DFT results

Q: What does r2SCAN+rVV10 give for TiO(SeO4) (P21/c, No. 14)?
A: The calculated minimum direct band gap is 3.68 eV.

Task: estimate the DFT-r2SCAN result for RaBaPt (R3m, No. 160).
Answer: formation enthalpy -0.68 eV/atom

Task: estimate the DFT-r2SCAN result for YNiSn (P-62m, No. 189).
Answer: α_sol (flat surface) 46 %, −ε_1/ε_2 at 633 nm 0.10, power reflection coefficient at 633 nm 57 %, visible light transmittance of a film 10 nm thick 29 %, reflectivity difference ΔR between polarisations at λ = 633 nm 2 points and ⟨ε_2^inter⟩ (λ = 800–2500 nm) 25.6

Task: estimate the DFT-r2SCAN result for potassium graphite (P6/mmm, No. 191).
Answer: D_calc 1.98 g/cc, energy above the lowest-energy combination of other phases 6 meV atom⁻¹, E_coh per atom 6.91 eV/atom and total density of states (TDOS) at E_F 0.26 per eV per atom